{"formula": "LuTa3O9", "sg": "P21/m", "case": "-1.5% biaxial strain in the (100) plane", "xc": "PET-OMAD-S (machine-learned potential)", "strain energy Es [meV per atom]": 4.443, "mean biaxial stress (tension positive) [GPa]": -3.944}
{"formula": "In5GaSb6", "sg": "Pm", "case": "+2.4% uniaxial strain along [010]", "xc": "PBEsol", "remark": "doubtful", "strain energy Es [meV per atom]": 3.219}
{"formula": "CsB2C6", "sg": "Amm2", "case": "+0.8% uniaxial strain along [010]", "xc": "PET-OMat-S (machine-learned potential)", "strain energy Es [meV per atom]": 1.087, "uniaxial normal stress (compression negative) [GPa]": 2.810}
{"formula": "Zn4GeSiO8", "sg": "I-4", "case": "+3% uniaxial strain along [100]", "xc": "MACE-MPA-0+D3(BJ) (machine-learned potential)", "strain energy Es [meV per atom]": 2.130, "uniaxial normal stress (compression negative) [GPa]": 1.984}
{"formula": "FeCd13", "sg": "C2/m", "case": "-1.5% uniaxial strain along [010]", "xc": "PET-OMat-S (machine-learned potential)", "strain energy Es [meV per atom]": 0.233, "uniaxial normal stress (compression negative) [GPa]": -0.228}
{"formula": "Pb3Sn3STe5", "sg": "Pmmm", "case": "+1.5% uniaxial strain along [001]", "xc": "r2SCAN+rVV10", "strain energy Es [meV per atom]": 1.198, "uniaxial normal stress (compression negative) [GPa]": 0.808}
{"formula": "InGa4AlN6", "sg": "Cm", "case": "+2% biaxial strain in the (010) plane, other dimensions held", "xc": "PET-OMat-S (machine-learned potential)", "strain energy Es [meV per atom]": 11.64, "mean biaxial stress (tension positive) [GPa]": 7.260}
{"formula": "Mg2CdHg3O6", "sg": "R3", "case": "+2% biaxial strain in the (0001) plane", "xc": "HSE06+D3(BJ)", "remark": "doubtful: it includes the strain energy of another functional's geometry", "strain energy Es [meV per atom]": 6.492}